Computed values

HSE06-D3//r2SCAN+rVV10 run on H₂S adsorbed on H-terminated diamond(111) (one H per surface C), undissociated, 1.14 molecules/nm² (remark: not checked against measurements) finished: adsorption energy (negative if bound) = -0.18 eV
RPBE-D3//r2SCAN+rVV10 run on ZrCl4 adsorbed on Si(110), with one H on each top Si atom, coverage 0.80 per nm², intact (remark: not checked against measurements) finished: adsorption energy (negative if bound) = -0.40 eV
r2SCAN+rVV10 run on pyridine adsorbed on hydroxylated monoclinic HfO2(-111), with 2.3 terminal OH, 2.3 bridging OH and 2.3 H2O per nm², undissociated, 0.76 molecules/nm² (remark: not checked against measurements) finished: adsorption energy (negative if bound) = -1.25 eV
vdW-DF2 run on SiMe3F adsorbed on Ru(0001), with a quarter layer of O in hcp hollows (2×2), undissociated, 0.99 molecules/nm² (remark: not checked against measurements) finished: adsorption energy (negative if bound) = -0.63 eV
r2SCAN+rVV10 run on AlMe2Cl adsorbed on GaN(0001), with three F for every four top Ga atoms, coverage 0.95 per nm², intact (remark: not checked against measurements; the slab has an unscreened polarization field; counts from the monomer, though the vapour can be largely dimers; at best metastable, as a reacted form is lower in r2SCAN+rVV10; a bond of the surface opens) finished: adsorption energy (negative if bound) = -3.27 eV
vdW-DF2 run on TiCl₄ on clean TiN(100), undissociated, 0.86 molecules/nm² (remark: the same calculation in r2SCAN+rVV10 missed its lab check) finished: adsorption energy (negative if bound) = -3.28 eV
ωB97M-V//r2SCAN+rVV10 run on H2O adsorbed on bare 4H-SiC(11-20), coverage 0.93 per nm², intact (remark: the same calculation in r2SCAN+rVV10 missed its lab check; the search probably missed a loosely bound state; at best metastable, as a reacted form is lower in r2SCAN+rVV10) finished: adsorption energy (negative if bound) = 2.44 eV
r2SCAN+rVV10 run on atomic fluorine adsorbate on unpassivated MgO(100), surface coverage 0.71 /nm² (remark: not checked against measurements) finished: adsorption energy (negative if bound) = -1.99 eV, adsorption energy (against half a free F2 molecule) = -1.12 eV